DFT results

| formula | case | method | remark | result |
|---|---|---|---|---|
| initially adsorbate-free Al(111) slab with Cl added at an areal density of 14.5 nm⁻² | recoil ejection of Cl from the surface, kick along the outward normal to the Cl atom, which has 1 Cl-Al bond to the surface and is outermost, 0.83 nm² cell at 0 K, one trajectory after a recoil of 4.307 eV, the departing fragment being the kicked atoms with any ligands that hung on them, less any that have broken away | r²SCAN molecular dynamics | - | local magnetic moment of the ejected fragment (atomic spheres) at 10.69 fs 0.00 Bohr magnetons; local magnetic moment of the ejected fragment (atomic spheres) at 23.99 fs 0.00 Bohr magnetons; local magnetic moment of the ejected fragment (atomic spheres) at 41.52 fs 0.00 Bohr magnetons; local magnetic moment of the ejected fragment (atomic spheres) at 165.02 fs 0.00 Bohr magnetons; local magnetic moment of the ejected fragment (atomic spheres) at 212.95 fs 0.00 Bohr magnetons; local magnetic moment of the ejected fragment (atomic spheres) at 229.14 fs 0.00 Bohr magnetons |
| hydroxylated monoclinic HfO2(001), with 7.6 bridging OH per nm², then modified (OH replaced by F: 0.9 per nm²) | recoil ejection of HfF from the surface, kick along the outward normal to the group HfF as a whole with ligands that it shared with its neighbours, which has 5 Hf-O and 1 F-Hf bonds to the surface and whose Hf lies 1.75 Å below the highest atom, 1.06 nm² cell at 0 K, one trajectory after a recoil of 17.99 eV, the departing fragment being the kicked atoms with any ligands that hung on them, less any that have broken away | r²SCAN molecular dynamics | may be off, as the trajectory didn't conserve energy well | local magnetic moment of the ejected fragment (atomic spheres) at 136.3 fs 0.00 Bohr magnetons; local magnetic moment of the ejected fragment (atomic spheres) at 174.91 fs 0.00 Bohr magnetons; local magnetic moment of the ejected fragment (atomic spheres) at 212.19 fs 0.00 Bohr magnetons; local magnetic moment of the ejected fragment (atomic spheres) at 255.49 fs 0.00 Bohr magnetons; local magnetic moment of the ejected fragment (atomic spheres) at 302.3 fs 0.00 Bohr magnetons; local magnetic moment of the ejected fragment (atomic spheres) at 355.9 fs 0.00 Bohr magnetons |